{"formula": "gaseous GaH2(OH2)", "case": "name: aquadihydridogallium", "xc": "ωB97M-V//ωB97X-D3(BJ)", "Ga 4p character of the excess-electron orbital in the fragmented anion [%]": 50, "Ga 4s character of the excess-electron orbital in the fragmented anion [%]": 27, "H 1s character of the excess-electron orbital in the fragmented anion [%]": 19, "r_rms of the excess-electron orbital (fragmented anion) [Å]": 2.0}
{"formula": "gaseous GaH(NH3)", "case": "name: amminehydridogallium", "xc": "ωB97M-V//ωB97X-D3(BJ)", "remark": "the ion is at best metastable", "Ga 4p character of the excess-electron orbital in the fragmented anion [%]": 99, "r_rms of the excess-electron orbital (fragmented anion) [Å]": 2.6}